Simulation summary

KBe2B3O7 (space group No. 15) / DFT (r2SCAN) / electron band mass: 0.58 m0
GdAlCO (space group R-3m) / DFT (r2SCAN) / electron band mass: 0.36 m0
BaTcF6 (space group No. 148) / DFT (r2SCAN) / electron band mass: 9.80 m0
vacancy-ordered double perovskite rubidium hexaiodoplatinate / r2SCAN+rVV10 / electron band mass: 0.34 m0